Simulation summary

Calculations on a (010) slab of Li3Tl2Br5 [C2/m, monoclinic] (8.3 Å thick layer) with DFT (r2SCAN) yield an ionization energy of 6.5 eV.

With hybrid DFT (HSE06), we obtain for the (001) surface of SnO2 [Pnma] (11.3 Å film) an ionization energy of 9.3 eV. In experiments on SnO2 (P42/mnm), the ionisation energy is 8.6 eV.